[DFT (PBEsol)] Co2Ni [I4/mmm], (110) surface, 8.6 Å film: surface energy = 2.9 J m-2
[r2SCAN meta-GGA] tetragonal YSi3 [I4/mmm, No. 139], tantalum atom occupying an yttrium lattice site (site 1 of 2), 1 in every 8 substituted: density of states within about 0.4 eV of the Fermi energy = 0.362 states/eV per atom